Simulation summary

With GGA-PBEsol, we obtain for polar orthorhombic (Pca2_1) ZrO2, Ca on 3.12% of cation sites, compensating O vacancies on 1.56% of O sites, uncompensated O vacancies on 3.12% of O sites (fully relaxed, one Zr31CaO61 SQS, uniform shift-across (SA) switching path through Pbcm, O passing through the cation planes) (remark: the same calculation in r2SCAN+rVV10 missed its lab check; real films switch at far lower fields) an intrinsic coercive field from the maximum slope of the switching path, forward of 13.7 MV/cm and an intrinsic coercive field from max. dE/dP along the path, backward switching of 13.1 MV/cm.
With r²SCAN, we obtain for vacancy-compensated Be-doped Pca2₁ ZrO2, Be on 3.12% of cation sites and vacancies on 1.56% of O sites ((001)-oriented film at -2% epitaxial strain, biaxial, one Zr31BeO63 special quasirandom structure, uniform switching through the Pbcm phase, oxygen ions passing through the cation planes) (remark: the same calculation in r2SCAN+rVV10 missed its lab check; real films switch at far lower fields) an intrinsic coercive field from the maximum slope of the switching path, forward of 20.2 MV/cm and an intrinsic coercive field from max. dE/dP along the path, backward switching of 15.6 MV/cm.